[HSE06] Sr2PtNi3 (R-3m) (remark: without LO-TO splitting): maximum zone-center phonon frequency (no LO-TO splitting) = 188 1/cm
[HSE06] V4C2InSn (P-6m2): calculated VBM–CBM gap = 0.00 eV
[PBEsol] FeCo3N (Pm-3m): lowest q = 0 optical phonon frequency ν_opt (minus sign if imaginary) = 124.4 1/cm
[RPA@r2SCAN] GaHfZr2N4 (P2/m) (remark: doubtful: it includes the strain energy of another functional's geometry): formation enthalpy = -1.27 eV atom⁻¹